DFT results

| crystal | symmetry | system | method | remark | density of states within about 0.4 eV of the Fermi level [states/eV per atom] |
|---|---|---|---|---|---|
| Ti2MnRh2CoAl2 | P-4m2 | Fe substituting for Co, 1 in 4 | r²SCAN | doubtful: the average over energy may be far from the value at the Fermi level itself, and can even change the other way | 0.622 |